Calculated properties

Within HSE, ordered Mg$_{0.4}$Zn$_{0.6}$S$_{0.8}$Te$_{0.2}$ (#160) (+1.5% equibiaxial strain in (0001)) is found to have an a-axis lattice constant of 4.050 Å, a lattice constant c of 49.25 Å, a density ρ of 3.565 g/cc, an average nearest-neighbour interatomic distance of 2.412 Å, a minimum first-shell distance around Te of 2.674 Å and a longest center-to-vertex distance in the Te coordination polyhedron of 2.775 Å.

Sn2S3Se (Ima2) (-3% biaxial strain in the (001) plane, other dimensions held) was studied in DFT-LDA, where its calculated minimum direct band gap equals 0.272 eV.

ordered Sc$_{0.5}$In$_{0.5}$N (#141) (at 5 GPa) was studied in r²SCAN, where its (V − V$_0$)/V$_0$ equals -2.373 %.

CaZnVO$_4$ (#74) was studied in AM05, where its density of states N(E) averaged over approximately E$_F$ ± 0.4 eV equals 0.305 states/eV per atom, its electron spin polarization in an energy window around E$_F$ equals 82.97 % and its largest atomic spin magnetic moment equals 0.903 μ_B.

Within mBEEF, SrMgZnGa$_2$ (#119) (+0.75% equibiaxial strain in (110)) is found to have a density of states N(E) averaged over approximately E$_F$ ± 0.2 eV of 0.413 states/eV per atom, an E$_{strain}$ of -0.650 meV atom⁻¹ and an average in-plane stress (σ$_{xx}$ + σ$_{yy}$)/2 (tensile > 0) of 0.889 GPa.

AgPdH3 (P63/mmc) (on the lattice of KPdH3) was studied in MACE-MPA-0 (machine-learned potential) (remark: without LO-TO splitting), where its maximum zone-center phonon frequency (no LO-TO splitting) equals 1430 1/cm.

CaMo$_2$O$_5$ (#11) was studied in GGA-PBEsol, where its average volume per atom equals 13 Å³/atom.

c-Zr3N4 (I-43d) (+2% biaxial strain in the (001) plane, other dimensions held) was studied in Hartree-Fock (remark: without LO-TO splitting), where its maximum zone-center phonon frequency (no LO-TO splitting) equals 766 1/cm.